{"formula": "wurtzite ZnO(0001) hydroxylated with 5.6 bridging OH per nm², after substitution of 0.9 OH per nm² by Cl", "case": "reaction OH(surface) + 1/2 Cl2(g) → Cl(surface) + 1/2 O2(g) + 1/2 H2(g), 1.08 nm² cell", "xc": "RPBE//r2SCAN+rVV10", "remark": "not checked against measurements; a rebuilt layer, which a real surface needn't reach; the polar slab has an unscreened field", "mean reaction energy (from zero up to this coverage) [eV]": 0.33}
{"formula": "rearranged clean β-Si3N4(0001) following N → 3 Cl substitution at 4.0 sites/nm²", "case": "reaction N(surface) + 3/2 Cl2(g) → 3 Cl(surface) + 1/2 N2(g), 1.50 nm² cell", "xc": "HSE06//r2SCAN+rVV10", "remark": "not checked against measurements; a rebuilt layer, which a real surface needn't reach; its edge-sharing tetrahedra may be unusually reactive", "mean reaction energy (from zero up to this coverage) [eV]": -5.13}
{"formula": "initially bare Cu(111), after adsorbing 6.1 F per nm²", "case": "reaction F(g) → F(surface), 0.66 nm² cell", "xc": "rev-vdW-DF2//r2SCAN+rVV10", "remark": "r2SCAN+rVV10 missed its lab check", "mean reaction energy (from zero up to this coverage) [eV]": -3.98}
{"formula": "rearranged OH-terminated amorphous SiO2 with 4.1 OH/nm² replaced by F", "case": "reaction OH(surface) + HF(g) → F(surface) + H2O(g), 1.45 nm² cell", "xc": "HSE06//r2SCAN+rVV10", "remark": "not checked against measurements; a rebuilt layer, which a real surface needn't reach; one patch of a glass that a learned potential made", "mean reaction energy (from zero up to this coverage) [eV]": -0.34, "mean reaction energy (from 2.8 per nm² up to this coverage) [eV]": -0.28}